Relaxed structures from a DFT study of a neutral S atom on Si's site in clean Si(001)-2×1, with its top layer of As

They can include metastable forms and reference structures, such as a clean host or a free molecule. Learned potentials proposed many of the starting structures, and made any amorphous part.

A slab (As16H32SSi207), relaxed in r2SCAN+rVV10 with the first 64 atoms held:
256
Lattice="15.3748 0 0 0 15.3748 0 0 0 32.5" pbc="T T F"
H 1.133 1.922 6
H 2.711 1.922 6
H 4.977 1.922 6
H 6.554 1.922 6
H 8.82 1.922 6
H 10.398 1.922 6
H 12.664 1.922 6
H 14.242 1.922 6
H 1.133 5.766 6
H 2.711 5.766 6
H 4.977 5.766 6
H 6.554 5.766 6
H 8.82 5.766 6
H 10.398 5.766 6
H 12.664 5.766 6
H 14.242 5.766 6
H 1.133 9.609 6
H 2.711 9.609 6
H 4.977 9.609 6
H 6.554 9.609 6
H 8.82 9.609 6
H 10.398 9.609 6
H 12.664 9.609 6
H 14.242 9.609 6
H 1.133 13.453 6
H 2.711 13.453 6
H 4.977 13.453 6
H 6.554 13.453 6
H 8.82 13.453 6
H 10.398 13.453 6
H 12.664 13.453 6
H 14.242 13.453 6
Si 0 1.922 6.968
Si 3.844 1.922 6.968
Si 7.687 1.922 6.968
Si 11.531 1.922 6.968
Si 0 5.766 6.968
Si 3.844 5.766 6.968
Si 7.687 5.766 6.968
Si 11.531 5.766 6.968
Si 0 9.609 6.968
Si 3.844 9.609 6.968
Si 7.687 9.609 6.968
Si 11.531 9.609 6.968
Si 0 13.453 6.968
Si 3.844 13.453 6.968
Si 7.687 13.453 6.968
Si 11.531 13.453 6.968
Si 0 0 8.327
Si 3.844 0 8.327
Si 7.687 0 8.327
Si 11.531 0 8.327
Si 0 3.844 8.327
Si 3.844 3.844 8.327
Si 7.687 3.844 8.327
Si 11.531 3.844 8.327
Si 0 7.687 8.327
Si 3.844 7.687 8.327
Si 7.687 7.687 8.327
Si 11.531 7.687 8.327
Si 0 11.531 8.327
Si 3.844 11.531 8.327
Si 7.687 11.531 8.327
Si 11.531 11.531 8.327
Si 1.922 0 9.678
Si 5.766 0 9.689
Si 9.609 0 9.68
Si 13.452 0 9.689
Si 1.922 3.844 9.68
Si 5.766 3.844 9.689
Si 9.609 3.844 9.68
Si 13.453 3.844 9.689
Si 1.922 7.687 9.679
Si 5.766 7.687 9.689
Si 9.609 7.687 9.68
Si 13.452 7.687 9.689
Si 1.922 11.531 9.68
Si 5.766 11.531 9.689
Si 9.609 11.531 9.68
Si 13.453 11.531 9.689
Si 1.922 1.921 11.032
Si 9.609 1.922 11.035
Si 1.922 5.766 11.034
Si 9.609 5.765 11.034
Si 1.922 9.609 11.034
Si 9.609 9.61 11.034
Si 1.922 13.454 11.033
Si 9.609 13.453 11.035
Si 5.767 1.923 11.051
Si 13.452 1.922 11.051
Si 5.767 5.766 11.051
Si 13.451 5.766 11.051
Si 5.767 9.609 11.051
Si 13.451 9.609 11.052
Si 5.767 13.452 11.051
Si 13.451 13.452 11.051
Si 0.01 1.923 12.399
Si 3.834 1.923 12.399
Si 7.698 1.924 12.404
Si 11.521 1.924 12.403
Si 0.009 5.767 12.4
Si 3.835 5.766 12.4
Si 7.699 5.767 12.403
Si 11.52 5.767 12.403
Si 0.009 9.609 12.4
Si 3.835 9.608 12.4
Si 7.699 9.608 12.403
Si 11.519 9.608 12.403
Si 0.009 13.452 12.399
Si 3.834 13.452 12.399
Si 7.698 13.451 12.403
Si 11.52 13.451 12.404
Si 0.014 0 13.756
Si 3.829 0 13.756
Si 7.702 0 13.759
Si 11.516 0 13.759
Si 0.015 3.844 13.757
Si 3.83 3.844 13.758
Si 7.705 3.847 13.763
Si 11.514 3.846 13.762
Si 0.013 7.687 13.76
Si 3.83 7.688 13.76
Si 7.705 7.688 13.763
Si 11.513 7.687 13.763
Si 0.014 11.531 13.757
Si 3.829 11.53 13.757
Si 7.704 11.528 13.763
Si 11.514 11.528 13.763
Si 1.922 0 15.144
Si 5.765 0 15.085
Si 9.609 0 15.147
Si 13.453 0 15.085
Si 1.922 3.845 15.145
Si 5.766 3.847 15.087
Si 13.453 3.846 15.085
Si 1.922 7.687 15.148
Si 5.768 7.688 15.088
Si 13.45 7.687 15.088
Si 1.922 11.53 15.145
Si 5.766 11.528 15.086
Si 13.453 11.528 15.086
Si 9.61 3.853 15.157
Si 9.609 7.687 15.16
Si 9.609 11.521 15.158
Si 5.763 1.924 16.427
Si 13.455 1.923 16.427
Si 5.771 5.773 16.437
Si 13.449 5.772 16.436
Si 5.77 9.602 16.437
Si 13.447 9.602 16.436
Si 5.763 13.452 16.427
Si 13.455 13.451 16.427
Si 1.921 1.924 16.513
Si 9.609 1.925 16.517
Si 1.922 5.764 16.518
Si 9.61 5.77 16.541
Si 1.921 9.611 16.518
Si 9.609 9.605 16.542
Si 9.609 13.45 16.517
Si 1.922 13.451 16.513
Si 3.887 1.923 17.829
Si 7.639 1.922 17.827
Si 11.578 1.923 17.827
Si 15.33 1.923 17.829
Si 3.89 5.769 17.832
Si 7.636 5.775 17.849
Si 11.584 5.774 17.847
Si 15.329 5.767 17.831
Si 3.889 9.608 17.832
Si 7.635 9.601 17.848
Si 11.583 9.6 17.849
Si 15.328 9.607 17.831
Si 3.887 13.452 17.829
Si 7.639 13.453 17.827
Si 11.578 13.452 17.827
Si 15.33 13.452 17.829
Si 3.904 0 19.184
Si 7.617 0 19.182
Si 11.6 0 19.182
Si 15.313 0 19.184
Si 3.902 3.846 19.186
Si 7.609 3.845 19.185
Si 11.607 3.846 19.184
Si 15.314 3.845 19.187
Si 3.893 7.689 19.186
Si 7.434 7.688 19.176
Si 11.787 7.686 19.172
Si 15.325 7.686 19.186
Si 3.903 11.53 19.187
Si 7.611 11.529 19.184
Si 11.608 11.529 19.184
Si 15.315 11.529 19.186
Si 1.921 0 20.415
Si 9.609 0 20.396
Si 1.921 3.845 20.417
Si 9.608 3.866 20.377
Si 1.922 7.688 20.407
S 9.602 7.688 20.382
Si 1.922 11.53 20.417
Si 9.609 11.51 20.378
Si 5.76 0 20.668
Si 13.458 0 20.667
Si 5.755 3.846 20.673
Si 13.46 3.847 20.673
Si 5.691 7.688 20.702
Si 13.527 7.687 20.7
Si 5.757 11.529 20.673
Si 13.462 11.529 20.673
Si 1.921 1.922 21.717
Si 9.609 1.936 21.695
Si 1.921 5.77 21.714
Si 9.608 5.777 21.702
Si 1.921 9.605 21.714
Si 9.604 9.6 21.704
Si 9.608 13.44 21.696
Si 1.921 13.453 21.718
Si 5.755 1.922 22.076
Si 13.462 1.922 22.075
Si 5.732 5.767 22.084
Si 13.484 5.768 22.084
Si 5.732 9.609 22.085
Si 13.484 9.608 22.083
Si 5.755 13.453 22.076
Si 13.462 13.453 22.075
Si 0.178 1.922 23.246
Si 3.664 1.921 23.246
Si 7.859 1.926 23.213
Si 11.358 1.925 23.213
Si 7.845 5.813 23.195
Si 11.371 5.813 23.194
Si 7.844 9.564 23.198
Si 11.37 9.561 23.193
Si 11.359 13.45 23.213
Si 0.178 13.455 23.246
Si 3.664 13.453 23.246
Si 7.859 13.451 23.214
Si 0.192 5.76 23.254
Si 3.65 5.76 23.254
Si 0.191 9.615 23.254
Si 3.649 9.615 23.255
As 8.333 0.001 24.642
As 10.884 0.001 24.641
As 8.331 3.877 24.599
As 10.884 3.877 24.597
As 8.332 11.501 24.601
As 10.886 11.498 24.598
As 0.644 0.001 24.673
As 3.198 0 24.673
As 0.646 3.838 24.679
As 3.198 3.837 24.679
As 0.646 7.688 24.678
As 3.196 7.687 24.679
As 8.332 7.688 24.656
As 10.884 7.688 24.654
As 0.644 11.538 24.679
As 3.196 11.537 24.68

A slab (As16H32SSi207), relaxed in r2SCAN+rVV10 with the first 64 atoms held:
256
Lattice="15.3748 0 0 0 15.3748 0 0 0 32.5" pbc="T T F"
H 1.133 1.922 6
H 2.711 1.922 6
H 4.977 1.922 6
H 6.554 1.922 6
H 8.82 1.922 6
H 10.398 1.922 6
H 12.664 1.922 6
H 14.242 1.922 6
H 1.133 5.766 6
H 2.711 5.766 6
H 4.977 5.766 6
H 6.554 5.766 6
H 8.82 5.766 6
H 10.398 5.766 6
H 12.664 5.766 6
H 14.242 5.766 6
H 1.133 9.609 6
H 2.711 9.609 6
H 4.977 9.609 6
H 6.554 9.609 6
H 8.82 9.609 6
H 10.398 9.609 6
H 12.664 9.609 6
H 14.242 9.609 6
H 1.133 13.453 6
H 2.711 13.453 6
H 4.977 13.453 6
H 6.554 13.453 6
H 8.82 13.453 6
H 10.398 13.453 6
H 12.664 13.453 6
H 14.242 13.453 6
Si 0 1.922 6.968
Si 3.844 1.922 6.968
Si 7.687 1.922 6.968
Si 11.531 1.922 6.968
Si 0 5.766 6.968
Si 3.844 5.766 6.968
Si 7.687 5.766 6.968
Si 11.531 5.766 6.968
Si 0 9.609 6.968
Si 3.844 9.609 6.968
Si 7.687 9.609 6.968
Si 11.531 9.609 6.968
Si 0 13.453 6.968
Si 3.844 13.453 6.968
Si 7.687 13.453 6.968
Si 11.531 13.453 6.968
Si 0 0 8.327
Si 3.844 0 8.327
Si 7.687 0 8.327
Si 11.531 0 8.327
Si 0 3.844 8.327
Si 3.844 3.844 8.327
Si 7.687 3.844 8.327
Si 11.531 3.844 8.327
Si 0 7.687 8.327
Si 3.844 7.687 8.327
Si 7.687 7.687 8.327
Si 11.531 7.687 8.327
Si 0 11.531 8.327
Si 3.844 11.531 8.327
Si 7.687 11.531 8.327
Si 11.531 11.531 8.327
Si 1.923 0.003 9.683
Si 5.764 0 9.689
Si 9.608 0 9.68
Si 1.922 3.844 9.682
Si 5.765 3.844 9.689
Si 9.608 3.843 9.68
Si 13.453 3.844 9.688
Si 1.922 7.687 9.682
Si 5.765 7.688 9.689
Si 9.608 7.688 9.68
Si 13.453 7.688 9.688
Si 1.922 11.528 9.683
Si 5.764 11.531 9.689
Si 9.608 11.531 9.68
Si 13.455 11.536 9.684
Si 13.455 15.371 9.684
Si 1.926 1.926 11.042
Si 9.61 1.921 11.034
Si 13.46 1.915 11.039
Si 1.922 5.766 11.039
Si 9.608 5.766 11.034
Si 1.926 9.605 11.042
Si 9.609 9.61 11.034
Si 13.459 9.616 11.039
Si 1.916 13.453 11.034
Si 9.604 13.453 11.034
Si 5.765 1.922 11.051
Si 5.765 5.766 11.051
Si 13.449 5.766 11.051
Si 5.764 9.609 11.051
Si 5.76 13.453 11.05
Si 13.447 13.453 11.051
Si 0.009 1.923 12.401
Si 3.84 1.93 12.413
Si 7.694 1.922 12.401
Si 11.533 1.911 12.383
Si 0.006 5.766 12.403
Si 3.837 5.766 12.407
Si 7.695 5.766 12.402
Si 11.518 5.766 12.403
Si 0.008 9.609 12.401
Si 3.84 9.602 12.413
Si 7.693 9.609 12.401
Si 11.531 9.619 12.384
Si 0.004 13.453 12.401
Si 3.828 13.453 12.4
Si 7.69 13.453 12.4
Si 11.514 13.453 12.403
Si 11.523 3.83 13.74
Si 11.521 7.701 13.742
Si 0.004 0.001 13.76
Si 3.819 0 13.76
Si 7.692 0.001 13.76
Si 11.507 0.001 13.757
Si 0.012 3.844 13.762
Si 7.704 3.843 13.761
Si 3.84 3.858 13.782
Si 0.011 7.688 13.762
Si 3.839 7.674 13.782
Si 7.703 7.689 13.761
Si 0.004 11.531 13.76
Si 3.818 11.532 13.76
Si 7.692 11.531 13.76
Si 11.507 11.53 13.758
Si 1.91 0.001 15.15
Si 9.597 0.001 15.149
Si 13.44 0.001 15.088
Si 5.787 3.848 15.116
Si 9.625 3.827 15.119
Si 13.446 3.843 15.086
Si 5.786 7.683 15.116
Si 9.622 7.703 15.121
Si 13.444 7.687 15.087
Si 1.91 11.532 15.15
Si 5.753 11.535 15.087
Si 9.596 11.53 15.149
Si 13.44 11.531 15.087
Si 5.754 15.371 15.087
Si 1.92 3.847 15.154
Si 1.919 7.686 15.154
Si 5.743 1.915 16.435
Si 13.437 1.923 16.432
Si 9.791 5.764 16.365
Si 13.454 5.765 16.43
Si 5.743 9.615 16.435
Si 13.437 9.609 16.432
Si 5.748 13.453 16.437
Si 13.437 13.453 16.433
Si 1.903 1.923 16.522
Si 9.591 1.928 16.514
Si 1.915 5.767 16.525
Si 5.692 5.765 16.464
Si 1.903 9.61 16.522
Si 9.59 9.604 16.514
Si 1.905 13.453 16.52
Si 9.592 13.453 16.518
Si 3.866 1.923 17.84
Si 7.619 1.939 17.823
Si 11.556 1.926 17.831
Si 15.309 1.923 17.837
Si 11.589 5.766 17.828
Si 15.324 5.766 17.835
Si 3.866 9.61 17.841
Si 7.617 9.594 17.824
Si 11.556 9.606 17.831
Si 15.309 9.609 17.837
Si 3.869 13.454 17.837
Si 7.623 13.454 17.835
Si 11.558 13.454 17.832
Si 15.311 13.453 17.836
Si 3.854 5.768 17.877
S 7.541 5.768 17.908
Si 3.883 0.001 19.198
Si 7.598 0.015 19.193
Si 11.573 0.003 19.188
Si 15.288 0.001 19.195
Si 3.867 3.839 19.21
Si 15.281 3.845 19.194
Si 11.571 3.852 19.188
Si 3.866 7.695 19.212
Si 11.57 7.681 19.187
Si 15.28 7.687 19.194
Si 3.882 11.533 19.198
Si 7.596 11.519 19.194
Si 11.573 11.53 19.188
Si 15.288 11.531 19.194
Si 7.549 3.794 19.255
Si 7.548 7.742 19.26
Si 1.896 0.001 20.425
Si 9.584 0.006 20.41
Si 1.881 3.841 20.434
Si 9.576 3.87 20.398
Si 1.88 7.693 20.435
Si 9.576 7.663 20.399
Si 1.896 11.531 20.425
Si 9.584 11.527 20.411
Si 5.739 0.006 20.682
Si 13.428 0.002 20.676
Si 5.705 3.85 20.709
Si 13.422 3.846 20.678
Si 5.703 7.686 20.711
Si 13.422 7.687 20.678
Si 5.738 11.528 20.683
Si 13.427 11.531 20.676
Si 1.89 1.919 21.736
Si 9.562 1.936 21.7
Si 1.888 5.767 21.733
Si 9.577 5.766 21.728
Si 1.889 9.614 21.737
Si 9.564 9.597 21.701
Si 1.892 13.454 21.728
Si 9.577 13.454 21.711
Si 5.726 1.92 22.105
Si 13.422 1.924 22.085
Si 5.72 5.767 22.118
Si 13.421 5.767 22.089
Si 5.725 9.616 22.106
Si 13.422 9.609 22.086
Si 5.733 13.455 22.089
Si 13.424 13.454 22.083
Si 7.831 1.927 23.244
Si 11.317 1.932 23.228
Si 11.325 5.766 23.25
Si 7.832 9.607 23.244
Si 11.318 9.602 23.23
Si 7.833 13.455 23.239
Si 11.324 13.454 23.235
Si 0.139 1.921 23.255
Si 3.629 1.918 23.269
Si 0.139 5.767 23.256
Si 3.623 5.767 23.272
Si 7.83 5.767 23.256
Si 0.138 9.614 23.257
Si 3.628 9.616 23.271
Si 0.141 13.455 23.25
Si 3.634 13.454 23.257
As 8.303 0.004 24.664
As 10.855 0.008 24.654
As 0.603 3.843 24.683
As 3.155 3.842 24.695
As 8.302 3.844 24.678
As 10.855 3.843 24.673
As 0.602 7.69 24.683
As 3.154 7.692 24.695
As 8.302 7.69 24.678
As 10.855 7.69 24.672
As 0.603 11.538 24.682
As 3.156 11.538 24.692
As 8.304 11.531 24.664
As 10.856 11.526 24.655
As 0.602 15.372 24.681
As 3.156 15.37 24.69

A slab (As16H32SSi207), relaxed in r2SCAN+rVV10 with the first 64 atoms held:
256
Lattice="15.3748 0 0 0 15.3748 0 0 0 32.5" pbc="T T F"
H 1.133 1.922 6
H 2.711 1.922 6
H 4.977 1.922 6
H 6.554 1.922 6
H 8.82 1.922 6
H 10.398 1.922 6
H 12.664 1.922 6
H 14.242 1.922 6
H 1.133 5.766 6
H 2.711 5.766 6
H 4.977 5.766 6
H 6.554 5.766 6
H 8.82 5.766 6
H 10.398 5.766 6
H 12.664 5.766 6
H 14.242 5.766 6
H 1.133 9.609 6
H 2.711 9.609 6
H 4.977 9.609 6
H 6.554 9.609 6
H 8.82 9.609 6
H 10.398 9.609 6
H 12.664 9.609 6
H 14.242 9.609 6
H 1.133 13.453 6
H 2.711 13.453 6
H 4.977 13.453 6
H 6.554 13.453 6
H 8.82 13.453 6
H 10.398 13.453 6
H 12.664 13.453 6
H 14.242 13.453 6
Si 0 1.922 6.968
Si 3.844 1.922 6.968
Si 7.687 1.922 6.968
Si 11.531 1.922 6.968
Si 0 5.766 6.968
Si 3.844 5.766 6.968
Si 7.687 5.766 6.968
Si 11.531 5.766 6.968
Si 0 9.609 6.968
Si 3.844 9.609 6.968
Si 7.687 9.609 6.968
Si 11.531 9.609 6.968
Si 0 13.453 6.968
Si 3.844 13.453 6.968
Si 7.687 13.453 6.968
Si 11.531 13.453 6.968
Si 0 0 8.327
Si 3.844 0 8.327
Si 7.687 0 8.327
Si 11.531 0 8.327
Si 0 3.844 8.327
Si 3.844 3.844 8.327
Si 7.687 3.844 8.327
Si 11.531 3.844 8.327
Si 0 7.687 8.327
Si 3.844 7.687 8.327
Si 7.687 7.687 8.327
Si 11.531 7.687 8.327
Si 0 11.531 8.327
Si 3.844 11.531 8.327
Si 7.687 11.531 8.327
Si 11.531 11.531 8.327
Si 1.923 0 9.68
Si 5.767 0 9.691
Si 9.61 0 9.681
Si 13.454 0 9.689
Si 1.922 3.842 9.678
Si 5.767 3.843 9.688
Si 9.605 3.848 9.688
Si 13.454 3.843 9.688
Si 1.922 7.688 9.68
Si 5.762 7.688 9.682
Si 9.611 7.687 9.678
Si 13.453 7.687 9.69
Si 1.922 11.533 9.677
Si 5.767 11.535 9.686
Si 9.605 11.525 9.688
Si 13.453 11.531 9.689
Si 1.927 1.921 11.034
Si 9.616 1.924 11.038
Si 1.916 5.764 11.031
Si 5.747 5.771 11.041
Si 9.614 5.779 11.043
Si 1.915 9.612 11.03
Si 5.745 9.607 11.038
Si 9.613 9.595 11.044
Si 9.615 13.45 11.038
Si 1.927 13.453 11.035
Si 5.772 1.924 11.053
Si 13.458 1.922 11.051
Si 13.455 5.765 11.05
Si 13.454 9.608 11.051
Si 5.772 13.451 11.054
Si 13.457 13.453 11.051
Si 7.676 5.695 12.345
Si 7.672 9.684 12.342
Si 0.015 1.922 12.4
Si 3.84 1.92 12.401
Si 7.705 1.93 12.401
Si 11.529 1.922 12.404
Si 0.011 5.765 12.402
Si 3.826 5.761 12.395
Si 11.527 5.768 12.404
Si 0.01 9.609 12.402
Si 3.826 9.614 12.393
Si 11.527 9.605 12.405
Si 7.705 13.445 12.401
Si 0.015 13.453 12.4
Si 3.839 13.454 12.401
Si 11.528 13.452 12.403
Si 3.837 7.688 13.737
S 7.682 7.688 13.731
Si 0.023 0 13.76
Si 3.839 0 13.762
Si 7.713 0 13.762
Si 11.527 0 13.763
Si 0.022 3.843 13.759
Si 3.837 3.842 13.759
Si 7.711 3.85 13.775
Si 11.524 3.844 13.763
Si 0.032 7.687 13.758
Si 11.538 7.686 13.76
Si 0.022 11.531 13.758
Si 3.837 11.532 13.759
Si 7.71 11.526 13.775
Si 11.524 11.53 13.762
Si 1.932 0 15.149
Si 5.777 -0.001 15.088
Si 13.463 -0.001 15.091
Si 1.931 3.842 15.148
Si 5.774 3.836 15.09
Si 13.463 3.842 15.09
Si 1.944 7.688 15.146
Si 5.72 7.688 15.104
Si 13.468 7.686 15.089
Si 1.931 11.533 15.148
Si 5.774 11.538 15.091
Si 13.463 11.531 15.089
Si 9.621 -0.001 15.152
Si 9.621 3.842 15.158
Si 9.62 11.531 15.157
Si 9.769 7.683 15.268
Si 5.78 1.917 16.438
Si 13.465 1.921 16.436
Si 5.805 5.761 16.421
Si 13.467 5.765 16.433
Si 5.804 9.614 16.422
Si 13.466 9.608 16.433
Si 5.779 13.457 16.438
Si 13.465 13.452 16.436
Si 1.935 1.921 16.521
Si 9.625 1.919 16.525
Si 9.635 5.748 16.542
Si 1.943 5.766 16.515
Si 1.942 9.609 16.515
Si 9.633 9.622 16.539
Si 1.935 13.453 16.521
Si 9.624 13.454 16.524
Si 3.903 1.921 17.837
Si 7.658 1.921 17.838
Si 11.593 1.92 17.841
Si 15.343 1.921 17.837
Si 3.917 5.773 17.822
Si 7.665 5.76 17.841
Si 11.6 5.758 17.846
Si 15.348 5.765 17.833
Si 3.915 9.601 17.822
Si 7.664 9.613 17.84
Si 11.598 9.615 17.844
Si 15.347 9.609 17.833
Si 3.903 13.454 17.837
Si 7.658 13.453 17.838
Si 11.592 13.452 17.841
Si 15.343 13.452 17.837
Si 3.925 0 19.197
Si 7.64 -0.001 19.198
Si 11.613 -0.001 19.199
Si 15.326 -0.001 19.197
Si 3.933 3.847 19.189
Si 7.644 3.84 19.2
Si 11.624 3.837 19.207
Si 15.329 3.844 19.195
Si 3.932 7.687 19.189
Si 7.642 7.686 19.195
Si 11.612 7.687 19.193
Si 15.328 7.687 19.192
Si 3.932 11.527 19.189
Si 7.643 11.533 19.199
Si 11.623 11.536 19.206
Si 15.329 11.53 19.196
Si 1.939 -0.001 20.422
Si 9.627 -0.001 20.424
Si 1.944 3.845 20.416
Si 9.633 3.841 20.424
Si 1.943 7.686 20.415
Si 9.628 7.687 20.422
Si 1.945 11.528 20.417
Si 9.632 11.532 20.424
Si 5.783 0 20.683
Si 13.471 -0.001 20.686
Si 5.785 3.843 20.683
Si 13.478 3.837 20.691
Si 5.786 7.687 20.681
Si 13.47 7.687 20.681
Si 5.785 11.531 20.682
Si 13.477 11.535 20.69
Si 1.943 1.923 21.723
Si 9.631 1.92 21.728
Si 1.943 5.766 21.721
Si 9.629 5.764 21.725
Si 1.943 9.607 21.721
Si 9.628 9.609 21.725
Si 1.943 13.45 21.723
Si 9.63 13.453 21.728
Si 5.786 1.921 22.092
Si 13.478 1.918 22.1
Si 5.786 5.765 22.091
Si 13.473 5.765 22.092
Si 5.786 9.608 22.091
Si 13.473 9.608 22.092
Si 5.786 13.452 22.092
Si 13.477 13.455 22.099
Si 3.689 1.921 23.249
Si 0.198 5.766 23.249
Si 3.688 5.765 23.248
Si 0.198 9.607 23.249
Si 3.688 9.608 23.249
Si 3.688 13.452 23.25
Si 0.201 1.919 23.256
Si 7.884 1.921 23.253
Si 11.376 1.92 23.255
Si 7.884 5.764 23.252
Si 11.375 5.765 23.251
Si 7.883 9.609 23.252
Si 11.374 9.608 23.251
Si 0.201 13.454 23.254
Si 7.883 13.453 23.253
Si 11.376 13.453 23.254
As 3.227 -0.001 24.678
As 8.351 -0.001 24.681
As 10.905 -0.001 24.682
As 0.668 3.845 24.678
As 3.221 3.844 24.676
As 8.352 3.843 24.68
As 10.906 3.843 24.679
As 0.668 7.687 24.676
As 3.221 7.686 24.676
As 8.352 7.687 24.678
As 10.905 7.687 24.678
As 0.668 11.529 24.677
As 3.22 11.529 24.676
As 8.352 11.53 24.68
As 10.905 11.529 24.679
As 0.675 15.373 24.682
